Computed values

ScTi5Co6 (Immm), (001) surface, 6.3 Å film; PBEsol; net magnetic moment μ 0.00 μ_B/atom
PbB2O3F2 (P31m, #157), neutral interstitial Cu atom, 24 atoms/cell; rMGGAC; M_tot per cell 1 μB; maximum local spin moment 0.333 μB
YCuO3 (Pbcm, #57); MACE-MPA-0 (machine-learned potential); bulk elastic modulus 135 GPa
Sn3GeSi2 (Cm, #8), In replacing Sn (site 2 of 6), site fraction 1/18; r2SCAN; lattice parameter along the a axis 14.11 Å; length of lattice vector b 4.283 Å; cell length c 12.11 Å; doped-site bond distance d_avg, averaged over the 4 nearest neighbours 2.618 Å; relative variation of the volume per atom -0.018 %
PdGa3Sn (010) (P2_1/m, #11), 3.9 Å slab; PBEsol; density of electronic states g(E) within roughly 0.2 eV on either side of the Fermi level 0.392 states/eV per atom
pyrochlore Lu2Sn2O7, Sr replacing Lu, site fraction 1/8; PET-OMat-S (machine-learned potential); ΔE_sub 3.28 eV
Ba2Ag2Al2GaSn3 (C2); PBEsol; heat of formation -0.41 eV/atom
CaNiN (P4_2/mmc, #131), C replacing N, site fraction 1/8; HSE06; ΔE_sub 1.74 eV
MgZn6O7 (I-4m2, #119), Al replacing Zn (site 1 of 3), 16.7% Al doping; optB86b-vdW; calculated width of the largest electronic gap close to EF 0.282 eV; calculated E_LUMO − E_HOMO 0.000 eV
Ca3PdIn3Ge2 (P31m), neutral Pd-on-Ge antisite, 27-atom cell; r2SCAN; density of electronic states g(E) within roughly 0.4 eV on either side of the Fermi level 0.332 states/eV per atom
XA-type Fe2CoSi; LDA; density of electronic states g(E) within roughly 0.2 eV on either side of the Fermi level 0.547 states/eV per atom; average electron speed at the Fermi level 3.267 10⁵ m/s; spin polarization near the Fermi level 16.99 %; maximum local spin moment 2.514 μB
CsCl-type CaCd; HISS; density of electronic states g(E) within roughly 0.4 eV on either side of the Fermi level 0.558 states/eV per atom